Computed values

Within HSE06, Cd5 S2 Se1 Te2 in R-3m, no. 166 is found to have a computed energy band gap of 0.0 eV.
Li2MnZrSe4 (lithium manganese zirconium selenide) in P2/m, no. 10 (spins ferromagnetic) was studied in SOGGA, where its computed energy band gap equals 0.0 eV.
Within PBEsol, intermetallic ZrTaNb6 in Amm2, no. 38 (+2.4% shear strain between [001] and [010]) is found to have a computed energy band gap of 0.0 eV.
Within HSE06, Ag2 Al2 S2 Se1 Te1 in P1, no. 1 (P1 order with 50% unlike pairs) is found to have a computed energy band gap of 0.5 eV.